Calculated properties

When VInCd<sub>2</sub>O<sub>6</sub> (C2/m) (-1% uniaxial strain along [001]) is calculated with DFT (PBEsol), the unit cell dimension a is 9.357 angstrom, the b-axis lattice constant is 5.587 angstrom, the unit-cell parameter c is 5.351 angstrom, the ρ is 6.962 g/cc, the mean NN distance is 1.961 angstrom and the minimum first-shell coordination distance d<sub>min</sub> of In is 2.129 angstrom.